Computed values

r²SCAN+rVV10 gives monoclinic Ge10SiC in Cm, #8 a density of states within about 0.4 eV of the Fermi energy of 0.080 states/eV per atom.